DFT results

SrMg6In2 in P4/mmm was studied in PBEsol+U, where its calculated band gap equals 0.0 eV.
Within HSE06+D3, S1 Se1 Si1 in Ima2 ((010)-plane biaxial strain: +2%, cell clamped out of plane) is found to have a calculated band gap of 3.6 eV.